Simulation summary

| compound | symmetry | system | theory | remark | average change in bond distances from the unrelaxed bulk cut to the optimized geometry [%] | largest center-to-center distance between atoms across the nanowire [Å] |
|---|---|---|---|---|---|---|
| Os₂Al₃ | I4/mmm | suspended 0.75 nm diameter [100]-oriented nanowire, modeled as a periodic Al₆Os₄ cell of 10 atoms | r2SCAN meta-GGA | magnetic here, unlike the bulk, perhaps spuriously | -1.9 | 6.5 |